Calculated properties

Q: What does optB88-vdW on rev-vdW-DF2 geometries give for an ordered monolayer of the alkene C14H28 (Si-H* + R-CH=CH2 → Si-CH2CH2R*, R = dodecyl) on Si(110), with one H on each top Si atom (remark: not checked against measurements; a small difference, which magnifies errors)?
A: The incremental reaction energy per added molecule (3.19 → 4.79 nm⁻², negative if exothermic) is -2.8 eV.

Task: estimate the HISS result for Ga_As defect near the interface between Al2O3 and As-terminated GaAs(001) (6.5 Å into the GaAs from interface 2, the lower As-terminated (001) face of GaAs against Al2O3, at a site bonded to 4 Ga) (remark: one site in one model; shallow levels aren't counted).
Answer: charge state with minimum formation energy at the GaAs VBM 1 e and stable charge state at the CBM of GaAs -2 e

Q: What does G0W0@ωB97X-D3(BJ)//ωB97X-D3(BJ) give for gaseous C6HF5 (name: pentafluorobenzene) (remark: not checked against measurements)?
A: The binding energy of the occupied level numbered 16 from the HOMO, degenerate sets counted once is 20.3 eV, the binding energy of the occupied level numbered 17 from the HOMO, degenerate sets counted once is 22.1 eV, the binding energy of the occupied level numbered 18 from the HOMO, degenerate sets counted once is 22.3 eV, the binding energy of the occupied level numbered 19 from the HOMO, degenerate sets counted once is 25.1 eV, the binding energy of the occupied level numbered 20 from the HOMO, degenerate sets counted once is 28.3 eV and the binding energy of the occupied level numbered 21 from the HOMO, degenerate sets counted once is 38.9 eV.

Task: estimate the r2SCAN with semicore states result for an O atom (bonded to 2 In and 1 Ga at 1.87 to 2.13 Å) in amorphous In-Ga oxide (In:Ga = 1:5) (defect-free, quenched sample 6) (remark: such values missed their lab check; a learned potential made the glass).
Answer: electric quadrupole coupling constant C_Q of the O-17 nucleus 4.81 MHz

Task: estimate the HISS result for interstitial Cl near the interface of HfO2/SiO2 on Si(001) (model 2) (1.7 Å into the amorphous SiO2 from interface 4, the lower (001) face of Si against SiO2, bonded to 1 Si at charge +1, bonded to 1 Hf + 1 Si at charge -1) (remark: one site in one model; its rebonding leaves an atom further out short of a bond; not converged with the cell's size; the same calculation in HSE06 missed its lab check).
Answer: (+1/0) charge transition level above the Si VBM 0.33 eV

Q: What does ωB97M-V/SMD//B3LYP-D4 give for the aqueous cleavage of the Ge-Si bond of GeH2(OH)-SiH3 (a cluster model of SiGe) by water (helped by H3PO4) (3 further explicit waters, etchant at 1 mol/L, direct path with no adduct) (remark: this method missed its lab check; the change with temperature is unreliable; ωB97M-V's barriers for Ge and SiGe are far above those from measured etch rates)?
A: The Gibbs free energy barrier at 80 °C (largest rise from the reactants or any preceding minimum) is 182.5 kJ mol⁻¹, the log10 of the pseudo-first-order Eyring rate constant per bond in s⁻¹ at 80 °C and 1 mol/L etchant is -14.1, the Gibbs free energy barrier at 160 °C (largest rise from the reactants or any preceding minimum) is 198.1 kJ mol⁻¹ and the log10 of the pseudo-first-order Eyring rate constant per bond in s⁻¹ at 160 °C and 1 mol/L etchant is -10.9.

Task: estimate the HISS result for the nitrogen–iron complex (N(i)–Fe(Ga)) in wurtzite gallium(III) nitride (No. 186) (spin magnetic moments of 4 and 3 μB in charge states 0 and -1, respectively) (remark: such values missed their lab check).
Answer: E_em^vert (e⁻ capture, initial q = 0) 0.78 eV, vertical optical transition energy for electron ionization at q = -1 1.82 eV, photon energy of vertical emission on hole capture at charge -1, if radiative 2.24 eV and vertical optical transition energy for hole ionization at q = 0 3.28 eV

Q: What does RPBE on rescaled rev-vdW-DF2 geometries give for interstitially dissolved F in the subsurface region of TiSi(210) terminated by Si and Ti (axes b < c < a, the most weakly bound atom of an adsorbed layer of 5.1 F atoms/nm² (5 per cell), with the others left on the surface, most stable site 2.15 to 4.3 Å deep) (remark: the same calculation in rev-vdW-DF2 missed its lab check on pure metals)?
A: The energy difference ΔE with respect to F at the surface adsorption site is 2.56 eV.

Task: estimate the r2SCAN on HSE06 geometries result for B on C's site next to O on C's site in C (Fd-3m) (charge -2, spin 1/2, about C1 symmetry, nucleus: C with 4 C at 1.53 to 1.55 Å, 2.33 Å from the atom with the most spin, the lower in isotropic coupling's size of 2 such).
Answer: atomic spin population (Voronoi partitioning) 0.032 electrons

Task: estimate the r2SCAN on HSE06 geometries result for the tin–nitrogen complex (Sn(Hf)–N(O)) in monoclinic hafnium dioxide (charge +2, spin 1/2, on the O site with 3 Hf at a mean 2.08 Å, about C1 symmetry, nucleus: O with 3 Hf at 2.05 to 2.11 Å, 2.71 Å from the atom with the most spin).
Answer: e²qQ/h for ¹⁷O -0.76 MHz and atomic spin population (Voronoi partitioning) 0.031 electrons

Task: estimate the r2SCAN-D4/SMD//B3LYP-D4 result for the aqueous cleavage of the Si-Si bond of SiH(SiH3)2-SiH3 (a cluster model of silicon) by HF2⁻ (1 further explicit water, etchant at 1 mol/L, associative path) (remark: this method missed its lab check; no saddle was found, so a constrained structure stands in for it; with so few waters the separated reactants lie too high, so the etchant seems too reactive).
Answer: Gibbs free energy ΔG at 25 °C of the second transition state, in which the Si–Si bond breaks, referenced to infinitely separated reactants 121.8 kJ mol⁻¹

Task: estimate the binary-encounter-Bethe (BEB) theory on G0W0 levels//ωB97X-D3(BJ) result for gaseous SiH3(NC4H8) (name: (pyrrolidino)silane) (remark: not checked against measurements).
Answer: total electron ionization cross section at 10 eV 0.200 Å², total electron ionization cross section at 12 eV 0.526 Å², total electron ionization cross section at 15 eV 2.49 Å², total electron ionization cross section at 20 eV 6.50 Å², total electron ionization cross section at 30 eV 12.4 Å² and total electron ionization cross section at 50 eV 16.9 Å²

Task: estimate the RPBE on rescaled r2SCAN geometries result for a free-standing 0.64 nm thick (111) film of tantalum mononitride (No. 225) (5-atomic-layer slab with two Ta-terminated surfaces) (remark: not checked against measurements).
Answer: energy ΔE above the bulk crystal at T = 0 K with Ta metal as the reservoir for atoms in excess of stoichiometry 0.464 eV atom⁻¹ and 0 K surface excess energy per nominal area with a metallic Ta reservoir for off-stoichiometric atoms 2.18 J m⁻²

Task: estimate the transition-state theory with Eckart tunneling on r2SCAN-D4//ωB97X-D3(BJ) result for the gas-phase reaction WCl5 + Si(NH2)(OSiH3)3 → W(NHSi(OSiH3)3)Cl4 + HCl (second reactant: a molecular model of an amino group on oxide; surface modeled: silicon oxynitride) (remark: not checked against measurements; strong spin-orbit coupling is left out).
Answer: decadic logarithm of the reaction rate constant in cm³ per molecule per second at 100 °C in the high-pressure limit -17.4, decadic logarithm of the reaction rate constant in cm³ per molecule per second at 200 °C in the high-pressure limit -17.3, decadic logarithm of the reaction rate constant in cm³ per molecule per second at 300 °C in the high-pressure limit -17.2 and decadic logarithm of the reaction rate constant in cm³ per molecule per second at 400 °C in the high-pressure limit -17.1

Q: What does harmonic transition-state theory on rev-vdW-DF2 give for the reaction CH3C(CH)CH3* → CH3C(C)CH3* + H* on Al-terminated D023-ZrAl3(110) (remark: this method missed its lab check on barriers)?
A: The log10(k_f/s⁻¹) at 200 °C is 5.3, the log10(k_f/s⁻¹) at 300 °C is 6.6, the log10(k_f/s⁻¹) at 400 °C is 7.5 and the log10 of the reverse rate constant in s⁻¹ at 300 °C, per site at unit coverages is 8.5.

Task: estimate the HSE result for the fluorine–vacancy complex (F(i)–Vac(In)) in bixbyite indium sesquioxide (In site with 6 O ligands, mean bond length 2.19 Å, net spin moment 2 μB when the charge is 0 and 1 μB when it is -1) (remark: the same atoms are lower as another defect; one charge is never the lowest (negative U); such values missed their lab check).
Answer: E_rel (q = 0, from the q = -1 geometry) 1.38 eV, electron–phonon coupling strength (Huang–Rhys factor) in charge state 0, from the geometry of charge state -1 45, 1D effective phonon energy ħΩ, charge 0, 0/-1 CCD 27 meV and 1D effective phonon energy ħΩ, charge -1, 0/-1 CCD 33 meV